According to r2SCAN, Ta substituting for Zr in ZrO2 in P42/nmc (1 in 8) has a calculated largest eigenvalue gap in the neighborhood of the Fermi level of 3.958 eV and a calculated highest occupied to lowest unoccupied eigenvalue gap of 0.075 eV. Measurements on undoped ZrO2 (tetragonal, P42/nmc) find a band gap of 5.8 eV.
At the PBE+D3(BJ) level, the (11-20) surface plane of BiAgS2 in R-3m (8.0 Å film) shows an electron affinity (EA) of 3.83 eV.